First-principles data

Crystal, Symmetry, Functional, Result, measured
NaMn(CN)3, "R-3, no. 148", HSE06, computed minimum direct energy gap 2.15 eV, -
K2Cr3O10 (potassium chromium oxide), "P21/c, no. 14", HSE06, computed minimum direct energy gap 3.45 eV; computed fundamental gap including spin–orbit effects 3.45 eV, -
C8H20NiO4P2S4, "P21/c, no. 14", HSE06, computed minimum direct energy gap 3.55 eV; computed fundamental gap including spin–orbit effects 3.50 eV, -
Sr2EuS3, P-3m1, HSE06, computed minimum direct energy gap 1.40 eV, -
Ga3AlSb4 (gallium aluminum antimonide), "P-43m, no. 215", GW (G₀W₀@r²SCAN), computed minimum direct energy gap 1.12 eV; QP weight at the VBM 0.77; Z(CBM) 0.78; computed fundamental gap including spin–orbit effects 0.91 eV; computed minimum direct band gap with spin-orbit coupling 0.91 eV, -
MgIrCl6 (magnesium iridium chloride), "C2, no. 5", HSE06, computed minimum direct energy gap 0.92 eV, -
Cs2PuBr4Cl2, "C2/m, no. 12", HSE06, computed minimum direct energy gap 2.30 eV, -
AcMn2SnO6 (actinium manganese tin oxide), "P1, no. 1", HSE06, computed minimum direct energy gap 2.71 eV; computed fundamental gap including spin–orbit effects 2.60 eV, -
Gd5YN6 (gadolinium yttrium nitride), "C2/m, no. 12", HSE06, computed minimum direct energy gap 0.62 eV, -
Rb3TaS4 (rubidium tantalum sulfide), "Pnma, no. 62", HSE06, computed minimum direct energy gap 3.83 eV; computed fundamental gap including spin–orbit effects 3.81 eV; computed minimum direct band gap with spin-orbit coupling 3.81 eV, -
ZnAl2Se4, Fd-3m, HSE06, computed minimum direct energy gap 2.58 eV; computed fundamental gap including spin–orbit effects 2.39 eV; computed minimum direct band gap with spin-orbit coupling 2.39 eV, "ZnAl2Se4 (I-4): band gap = 3.68 eV (single crystal, 10 K, direct, from A exciton series limit, E||c, excitonic reflection spectra); ZnAl2Se4 (phase not stated): band gap = 3.68 eV (single crystal, 10 K, direct, A exciton series limit, E||c, excitonic reflection spectra)"
FrMgInF6, Imma, HSE06, computed minimum direct energy gap 6.89 eV; computed fundamental gap including spin–orbit effects 6.81 eV; computed minimum direct band gap with spin-orbit coupling 6.89 eV, -